{"formula": "MgCdCr4Se8", "sg": "F-43m", "xc": "PBEsol", "conduction-band effective mass [m0]": 0.23}
{"formula": "VTiO4", "sg": "Cmmm", "case": "(100) surface, 6.5 Å film", "xc": "LDA", "magnetic moment per atom [μ_B/atom]": 0.17}